| crystal | space group | case | functional | remark | result |
|---|---|---|---|---|---|
| CMo4N4Ta | P3m1, trigonal | neutral vacancy on the N sublattice (V_N) (site 3 of 4), 40-atom supercell, elemental reference states | WC | doubtful: it includes the strain energy of another functional's geometry | formation energy 2.0 eV |
| MoV6W5 | Immm, orthorhombic | (001) face, film thickness 6.4 Å | PET-MAD-S 1.6 (machine-learned potential) | - | surface energy 3.4 J/m² |
| NSZr4 | - | (110) thin film, film thickness ca. 8 Å, Miller indices {100} in the underlying tetragonal lattice, Te substitution at the outermost S positions | DFT-HSE06 | - | work function 3.2 eV |
| TiRu6Al5 | Cmmm | - | DFT-PBEsol | - | elastic Debye temperature 512.3 K |
| La3Ni2Si3 | Cmcm, orthorhombic | (110) face, film thickness 7.6 Å | r²SCAN+rVV10 | - | work function 3.1 eV |
| W2Sn2Te3S5 | P1 | - | HSEsol | doubtful: it includes the strain energy of another functional's geometry | energy of mixing from WSnTe4 and WSnS4 in the Cm structure 6.376 meV/atom |
| Pd6STe5 | R32, rhombohedral | - | PET-OMAD-S (machine-learned potential) | - | volume 20 Å³ per atom |
| Al2In2NP3 | P3m1, trigonal | (11-20) face, film thickness 9.6 Å | r²SCAN+D4 | - | electron affinity 4.3 eV |
| As8Sc3Y5 | R-3m, rhombohedral | neutral antisite Y on the Sc sublattice (Y_Sc), 32-atom supercell, elemental reference states | mBEEF | - | formation energy -0.5 eV |
| Sc4SnN2S | P-6m2 | neutral N vacancy, 32-atom cell, from the pure elements | BEEF-vdW | doubtful: it includes the strain energy of another functional's geometry | formation energy 4.5 eV |
| Ir5PtSc6 | Cmmm, orthorhombic | neutral antisite Sc on the Ir sublattice (Sc_Ir) (site 1 of 3), supercell of 36 atoms | r²SCAN+D3(BJ)+SOC | - | density of states within about 0.4 eV of the Fermi level 0.431 states/eV per atom |
| Ru5TaTi4 | P4/mmm, tetragonal | - | DFT-HSE06 | doubtful | density of states within about 0.2 eV of the Fermi level 0.245 states/eV per atom |